{"formula": "alpha-quartz silica", "sg": "P3_221", "case": "complex formed by a K interstitial and a Hf dopant on a Si site (K_i–Hf_Si), charge +1, atom: K with 8 O at 2.42 to 2.98 Å and 3 Si at 2.96 to 3.09 Å, part of the defect", "xc": "HSE06 ΔSCF on r2SCAN geometries", "remark": "such values missed their lab check, which had only other elements", "core-level K 2p binding-energy shift (relative to interstitial K at charge +1) [eV]": -0.12}
{"formula": "amorphous In-Ga-Zn oxide (In:Ga:Zn = 3:1:2)", "case": "Ga atom (bonded to 5 O; 2.95 Å from the defect) at interstitial H (charge +1; as a hydroxyl; nearest metals Zn at 2.5 Å, In at 2.5 Å, In at 2.8 Å, In at 2.9 Å and Ga at 2.9 Å)", "xc": "LAK on r2SCAN geometries", "remark": "such values missed their lab check; a learned potential made the glass", "quadrupole coupling C_Q of ⁷¹Ga [MHz]": -8.1}
{"formula": "bare C54-TiSi2(001)", "case": "Si atom (bonded to 2 Cl, and to 2 Si and 2 Ti of the surface) of intact adsorbed SiCl2, coverage 0.64 per nm²", "xc": "PBEsol ΔSCF on r2SCAN+rVV10 geometries", "remark": "not checked against measurements; the thin slab distorts; the surface is metastable, as it has a lower form; at best metastable, as a reacted form is lower", "core-level Si 2p3/2 binding-energy shift (relative to Si bonded to 2 Cl in gaseous SiCl2, after adding the adsorbate-free surface's work function) [eV]": -4.86}
{"formula": "hydroxylated monoclinic HfO2(-111), with 2.3 terminal OH and 2.3 bridging OH per nm²", "case": "band of the Hf-F stretch of F bonded to Hf and W (mixed with the symmetric Hf-O stretch of OH bonded to two Hf; the higher in wavenumber of 2 such; 2 modes per cell) at the reacting site after the step O-H* + WF6 → O-WF5* + HF, 1.3 nm² cell", "xc": "r2SCAN+rVV10", "remark": "such values missed their lab check in r2SCAN+rVV10; other bonds also changed, which the equation doesn't show; the product may have lower forms; less sure, as it couples to atoms that were held", "harmonic wavenumber (intensity-weighted mean) [cm-1]": 494, "harmonic wavenumber with D in place of H [cm-1]": 490}
{"formula": "hexagonal AlTi2C", "sg": "P6_3/mmc", "case": "vacancy-assisted Cd migration, on Al's site, paired with a vacancy of Al", "xc": "DFT (r2SCAN)", "remark": "this method missed its lab check", "activation energy of diffusion at a fixed vacancy concentration [eV]": 0.73}
{"formula": "hydroxylated (001) face of anatase-phase TiO2 bearing 4.7 terminal OH groups per square nanometer", "case": "Ti atom (in C11H18OTi; bonded to O and 5 C, and to 2 O of the surface) of the adsorbed product of the step O-H* + O-Ti(C5Me5)(OMe)2* → (O)2Ti(C5Me5)(OMe)* + MeOH (earlier: Ti(C5Me5)(OMe)3 binds at O-H and loses OMe as MeOH), coverage 0.78 per nm²", "xc": "PBEsol ΔSCF on r2SCAN+rVV10 geometries", "remark": "its lab check passed, but had no case like this; the real surface's full reconstruction is left out; the product may have lower forms; less sure for a transition metal in a compound", "core-level Ti 2p3/2 binding-energy shift (relative to the substrate's own line) [eV]": -1.07}
{"formula": "the aqueous cleavage of the Si-Si bond of Si(OH)F-Si on an edge of a ten-atom cage cut from silicon and capped with H, as on a (100) face (a cluster model of silicon) by OH⁻ with N(CH3)4⁺", "case": "3 further explicit waters, etchant at 1 mol/L, its parts already together, associative path", "xc": "PBE0-D3(BJ)/SMD//B3LYP-D4", "remark": "this method missed its lab check", "Gibbs energy barrier at 25 °C (largest rise from the reactants or any minimum reached first) [kJ/mol]": 61.3, "log10 of the Eyring rate per bond in s⁻¹ (25 °C, 1 mol/L of preassociated etchant)": 2.1}
{"formula": "reaction Rh(EtCp)(chd)* → Rh(cyclo[CH2CHCHCHCHCH])(EtCp)* + H* on Rh(211) precovered with 1.1 (EtCp) per nm²", "case": "1.78 nm² cell, chd: 1,3-cyclohexadiene", "xc": "rev-vdW-DF2", "remark": "this method missed its lab check on clean surfaces' barriers", "energy of the transition state relative to the gas-phase reactant [eV]": -2.66, "energy of the transition state less that on the clean surface, both relative to the gas [eV]": 0.42}
{"formula": "a-In–Ga–Zn–O with cation ratio In:Ga:Zn = 4:1:1", "case": "In atom (bonded to 6 O; 2.68 Å from the defect) (the higher in shift of 2 such) at interstitial H (charge +1; as a hydroxyl; nearest metals In at 2.6 Å, In at 2.7 Å, In at 2.7 Å, In at 3.0 Å and In at 3.1 Å)", "xc": "DFT (r2SCAN)", "remark": "not checked against measurements; a learned potential made the glass; without the cell's charged background, about 0.2 eV higher per unit of positive charge; with the core hole its sign may differ", "initial-state In 1s binding-energy shift (relative to its element's mean in the defect-free film) [eV]": 0.16, "initial-state In 1s binding-energy shift (relative to the same atom without the defect) [eV]": 0.30}
{"formula": "W(110)/m-HfO2(010)/W(110) MIM structure with 5.6 added oxygen atoms per nm²", "case": "W atom (bonded to 1 H at 1.84 Å and 10 W at 2.65 to 3.18 Å; bonded to the added H; 2.1 Å into the electrode from the electrode's outer plane) at interstitial H (3.3 Å into the electrode from the electrode's outer plane) in a stack", "xc": "r2SCAN ΔSCF", "remark": "atoms' shifts narrowly missed their lab check; one small model of the interface", "core-level W 4f binding-energy shift (relative to the same atom without the defect) [eV]": 0.11}
{"formula": "reaction HfCpCl2* → HfCpCl* + Cl* on Si-terminated HfSi(210) (axes b < c < a)", "xc": "harmonic transition-state theory on RPBE//rev-vdW-DF2", "remark": "a lower minimum than the products' lies just after the saddle", "log10 of the backward rate constant in s⁻¹ (300 °C, per site at unit coverages)": 8.9}
{"formula": "sinoite (disilicon dinitride oxide)", "case": "Bi dopant on a Si site (Bi_Si), net spin 0 μB at charge -1 and 1 μB at charge -2", "xc": "hybrid DFT (HSE06)", "remark": "it has rearranged away from the named sites; one charge is never the lowest (negative U); such values missed their lab check", "relaxation energy (charge -1, from the geometry of charge -2) [eV]": 1.31, "Huang Rhys factor (charge -1, from the geometry of charge -2)": 60, "effective phonon energy (charge -1, along the -1/-2 configuration coordinate) [meV]": 18, "relaxation energy (charge -2, from the geometry of charge -1) [eV]": 1.26, "Huang Rhys factor (charge -2, from the geometry of charge -1)": 72, "effective phonon energy (charge -2, along the -1/-2 configuration coordinate) [meV]": 14}
{"formula": "Mg-substituted GaP (F-43m, 1.56% Mg occupancy on the Ga site, 3.9×10²⁰ cm⁻³)", "case": "periodic array of neutral dopants, at the undoped r2SCAN lattice, no spin-orbit coupling", "xc": "LAK on r2SCAN geometries", "remark": "not checked against measurements", "dopant scattering potential for holes (rms matrix element times cell volume, between states 0.50 Å⁻¹ apart and 0.20 eV from the band edge) [eV Å³]": 32}
{"formula": "amorphous Ga2O3", "case": "O atom (neighbours Ga at 1.79 Å (which has 4 O), Ga at 1.87 Å (5 O), Ga at 1.99 Å (6 O)), defect-free, quenched sample 6, 1 eV broadening, energy scale calibrated to ZnO's measured peak", "xc": "LAK with a full core hole on r2SCAN geometries", "remark": "not checked against measurements; a learned potential made the glass", "peak cross-section of the O K-edge absorption (1st of 2 peaks) [Mb]": 1.12, "peak cross-section of the O K-edge absorption (2nd of 2 peaks) [Mb]": 0.81}
{"formula": "the gas-phase ligand exchange TaH(CH3)2Cl2 + SiH4 → TaH2(CH3)Cl2 + SiH3CH3", "xc": "CCSD(T)//ωB97X-D3(BJ)", "remark": "not checked against measurements; its basis overbinds saddles with such heavy atoms, so the barrier is probably too low", "activation enthalpy at 298 K (from separated reactants, singlet path) [kJ/mol]": 85.7}
{"formula": "interstitial O in amorphous In-Ga-Zn oxide (In:Ga:Zn = 1:3:6)", "case": "at a site where it rests at charge 0 as a peroxide ion, with O bonded to Zn at 1.96 Å, Zn at 1.98 Å, and O bonded to Zn at 2.01 Å, Zn at 2.07 Å", "xc": "HISS", "remark": "a learned potential made the glass; not checked against measurements, and a related check on crystals missed; a single hole may be bound too weakly; one site in one model; includes a lasting rearrangement of the glass", "effective correlation energy U [eV]": -0.99}
{"formula": "(0001)-oriented α-Al2O3 with a hydroxylated surface, 15.3 bridge-bonded OH per nm²", "case": "reaction O-H* + (O)2MoCl3* → (O)3MoCl2* + HCl (later ligand exchange; following O-H* + MoCl5 → O-MoCl4* + HCl and then O-H* + O-MoCl4* → (O)2MoCl3* + HCl; the grafted Mo is bonded to two O and one OH of the surface), 1.37 nm² cell", "xc": "r2SCAN+rVV10", "Bader charge of the reacting Mo atom at the transition state [e]": 2.44, "Bader charge of the reacting Cl atom at the transition state [e]": -0.69}
{"formula": "H-covered Ge(001)-2×1", "case": "reaction SiH4(g) + H* → SiH3* + H2(g) (exchange with a surface group; the molecule's Si atom gives one of its own H atoms to the leaving group, and takes the surface's) at a surface Sn atom next to Ge, 2.56 nm² cell", "xc": "r2SCAN+rVV10", "Si-Sn distance at the transition state (a bond that the reaction forms) [Å]": 3.74, "Si-H distance at the transition state (a bond that the reaction forms) [Å]": 2.92, "H-H distance at the transition state (a bond that the reaction forms) [Å]": 1.15, "Si-H distance at the transition state (a bond that the reaction breaks, shorter of two) [Å]": 1.52, "Si-H distance at the transition state (a bond that the reaction breaks, longer of two) [Å]": 1.65, "Sn-H distance at the transition state (a bond that the reaction breaks) [Å]": 1.73}
{"formula": "gallium arsenide", "case": "complex formed by a Sn dopant on a Ga site and a B dopant on a Ga site (Sn_Ga–B_Ga), charge +1, Cs symmetry, local vibrational mode: the highest of 3", "xc": "HSE06 at r2SCAN's lattice", "harmonic wavenumber (64-site cell, one k-point) [cm-1]": 535}
{"formula": "the reaction Ni(CH2CHCH2)(Cp)* + H* → Ni(CH2CHCH2)* + CpH* on Ni/Si-terminated NiSi(111) precovered with 2.6 H per nm²", "case": "1.16 nm² cell", "xc": "rev-vdW-DF2", "remark": "this method missed its lab check on clean surfaces' barriers; the layer rearranges into a higher form than its reference, and a lower one may exist; the clean surface's value is doubtful; the clean surface was searched harder than the layer; DFT didn't follow the whole path; it binds differently on the clean surface", "energy of the transition state less that on the clean surface, both relative to the gas [eV]": 0.36}
{"formula": "gaseous SbMe2(NEt2)", "case": "name: (diethylamido)dimethylantimony", "xc": "binary-encounter-Bethe (BEB) theory on Hartree-Fock orbitals with an ωB97M-V threshold", "remark": "not checked against measurements", "total electron-impact ionization cross section at 8 eV [Å²]": 0.0810, "total electron-impact ionization cross section at 10 eV [Å²]": 0.810, "total electron-impact ionization cross section at 12 eV [Å²]": 1.78, "total electron-impact ionization cross section at 15 eV [Å²]": 3.84, "total electron-impact ionization cross section at 20 eV [Å²]": 9.08, "total electron-impact ionization cross section at 30 eV [Å²]": 16.6}
{"formula": "amorphous In-Ga oxide (In:Ga = 1:2)", "case": "O atom (bonded to 1 In and 2 Ga; 1.80 Å from the defect) at interstitial H (charge +1; as a hydroxyl; nearest metals Ga at 2.6 Å, Ga at 2.6 Å, Ga at 2.7 Å, Ga at 3.1 Å and In at 3.3 Å)", "xc": "DFT (r2SCAN)", "remark": "such values missed their lab check; a learned potential made the glass; includes a lasting rearrangement of the glass", "quadrupole coupling C_Q of ¹⁷O [MHz]": -3.95, "field-gradient asymmetry η": 0.52}
{"formula": "hydroxylated wurtzite ZnO(0001), with 5.6 bridging OH per nm²", "case": "surface Zn atom (bonded to 4 O; 1.3 Å below the adsorbate-free surface's top heavy atom) beside the adsorbed product of the step O-H* + GaCl3 → O-GaCl2* + HCl, coverage 0.92 per nm²", "xc": "HSE06 ΔSCF on r2SCAN+rVV10 geometries", "remark": "its lab check passed, but had no case like this; the slab has an unscreened polarization field; the slab's own field lowers the top's lines by roughly 0.2 eV against the substrate's; its calibration, in a metal, may not carry over; the product may have lower forms", "core-level Zn 2p3/2 binding energy (from the vacuum level of the adsorbate-free surface, calibrated to one measured line) [eV]": 1024.84}
{"formula": "gaseous SiOClBr", "case": "name: bromochlorooxosilicon", "xc": "binary-encounter-Bethe (BEB) theory on G0W0 levels//ωB97X-D3(BJ)", "remark": "not checked against measurements", "electron energy at the peak of the ionization cross section [eV]": 72}
{"formula": "interstitial O atom near the interface of a HfO2 layer on Ge(001)", "case": "1.1 Å into the Ge from interface 1, the upper (001) face of Ge against HfO2, bonded to 2 Ge at charge +2, bonded to 1 Ge + 1 Hf at charge -2", "xc": "hybrid DFT (HSE06)", "remark": "one site in one model; one charge is only metastable; includes a wider rearrangement of the stack; its rebonding leaves an atom further out short of a bond; not converged with the cell's size; its depth differs with its charge; this method missed its lab check; includes rebonding", "mass-weighted displacement ΔQ between the charge states (0/-1) [amu^½ Å]": 18.2}
{"formula": "clean W(110)", "case": "surface W atom (bonded to 10 W, and to F and S of the adsorbate; 0.1 Å above the adsorbate-free surface's top heavy atom) beside reacted SF4 (split into S (on W) and 4 × F (on W)), coverage 0.88 per nm²", "xc": "r2SCAN ΔSCF on r2SCAN+rVV10 geometries", "remark": "its lab check passed, but had no case like this; other products may be lower", "core-level W 4f7/2 binding energy (from the Fermi level, calibrated to one measured line) [eV]": 31.64, "core-level W 4f7/2 binding-energy shift (relative to the substrate's own line) [eV]": 0.25, "initial-state part of the W 4f7/2 shift (relative to the substrate's own line) [eV]": 0.44, "final-state (screening) part of the W 4f7/2 shift (relative to the substrate's own line) [eV]": -0.19}
{"formula": "bare hexagonal La2O3(0001)", "case": "ordered monolayer of the carboxylic acid C19H38O2 (R-COOH → RCOO* + H*, R = octadecyl, H* on a surface anion)", "xc": "optB88-vdW on rev-vdW-DF2 geometries", "remark": "this kind of calculation missed its lab check; at one density or more, includes a rearrangement of the surface", "packing density with the lowest energy per molecule (out of 2.99, 3.74 and 4.99) [molecules/nm²]": 3.74}
{"formula": "gallium zinc oxide (amorphous, 1 Ga per 1 Zn)", "case": "O atom (bonded to 1 Ga and 2 Zn at 1.84 to 1.99 Å), defect-free, quenched sample 3", "xc": "r2SCAN with semicore states", "remark": "such values missed their lab check; a learned potential made the glass", "quadrupole coupling C_Q of ¹⁷O [MHz]": 4.36}
{"formula": "near-interfacial V_O defect with one H atom added, a-HfO2 on a-InGaZnO4", "case": "6.3 Å into the amorphous InGaZnO4 from interface 1", "xc": "hybrid DFT (HSE06)", "remark": "one site in one model; the passivant doesn't stay bonded at the defect; its depth differs with its charge; this method missed its lab check", "isotropic Ga-69 hyperfine coupling of the atom with the most spin (charge state +2) [MHz]": 1776.8}
{"formula": "zircon (ZrSiO4)", "case": "Li dopant on a Si site (Li_Si)", "xc": "r2SCAN with HSE06 band edges + a polaron self-interaction correction", "remark": "an unsure finite-size correction; the host's gap may be too narrow; the carriers probably lie mostly on the host's atoms", "transition level above valence band (-2/-3) [eV]": 2.18, "transition level below conduction band (-2/-3) [eV]": 4.27}
{"formula": "Ga diffusion in bulk hcp Ru", "xc": "RPBE", "remark": "the same calculation in r2SCAN missed its lab check", "migration barrier of the pair of substitutional Ga and a vacancy on Ru sites [eV]": 2.02}
{"formula": "OsAl", "sg": "Pm-3m", "case": "dissolved Au, rich limits set by the pure elements or spontaneous vacancies, ignoring other compounds", "xc": "RPBE on r2SCAN geometries", "remark": "the same calculation in r2SCAN missed its lab check; this route is in doubt", "equilibrium activation energy of diffusion by Os vacancies, from its most stable site (Os-rich) [eV]": 3.96, "equilibrium activation energy of diffusion by Al vacancies, from its most stable site (Os-rich) [eV]": 7.61, "equilibrium activation energy of diffusion by Os vacancies, from its most stable site (Al-rich) [eV]": 3.23, "equilibrium activation energy of diffusion by Al vacancies, from its most stable site (Al-rich) [eV]": 9.78}